Task: estimate the r2SCAN on r2SCAN+rVV10 geometries result for reacted ZrCp(NMe2)3 (turned into C11H24N3Zr (with H from the slab, on O)) on a-SiO2 with OH coverage of 4.1 nm⁻² (adsorbed at a surface density of 0.69 × 10¹⁴ per cm²) (remark: one small patch, and a learned potential made the glass; the surface is metastable, as it has a lower form; other products may be lower).
Answer: adsorbate-induced vacuum level shift relative to the adsorbate-free surface -0.32 eV